Computed values

Within r²SCAN, an extra W atom in amorphous GeSe (charge +4, mean over cells' lowest sites) (remark: this method missed its lab check; a learned potential made the glass) is found to have a distance from W to its nearest atom of 2.46 Å.